1. tetragonal Co₃Ru₃Ta₂ in P4mm, no. 99, neutral Ru_Co defect (next to 4 Co, 4 Ru and 4 Ta), 32-atom cell: HSE06 density of states within about 0.4 eV of the Fermi energy 0.651 states/eV per atom